{"compound": "Cu1 Mg1 O2", "space_group": "P2_1/m, No. 11", "method": "r²SCAN and HSE06", "static ε_r": 10.4}
{"compound": "S1 Zn1", "space_group": "P3m1, No. 156", "measured": "S1 Zn1 (sphalerite, F-43m): static permittivity = 7.9 (above 1 MHz)", "method": "DFT (r2SCAN)", "static ε_r": 8.5}
{"compound": "LiClO4·3H2O", "space_group": "P6_3mc, No. 186", "method": "r²SCAN and r²SCAN+rVV10", "static ε_r": 5.7}
{"compound": "Ba1 La1 Mn1 N4", "space_group": "P2_1/m, No. 11", "method": "DFT (r2SCAN)", "static ε_r": 20.3}